| crystal | symmetry | functional | formation energy [eV per atom] |
|---|---|---|---|
| ordered HgSn0.5Ge0.5As2 | I-4, No. 82 | DFT (LDA) | 0.02 |
| AgIr2Cu | P4/mmm | OFR2 | 0.41 |